First-principles data

CoPt15Se16 [Fmmm] by r2SCAN -> formation energy -0.36 eV/atom